Computed values

monoclinic Ba₂Zn(PO₄)₂ (space group C2/m) by r²SCAN -> volume 16.2 Å³/atom
orthorhombic Sc₅Te₂ (space group Cmcm) by r2SCAN+rVV10 -> volume 22.8 Å³/atom
rhombohedral NiRh₃B₃ (space group R-3) by r²SCAN -> volume 10.3 Å³/atom
Mg4Zr12N15 (space group Im-3m), no spin by r²SCAN -> volume 12.1 Å³/atom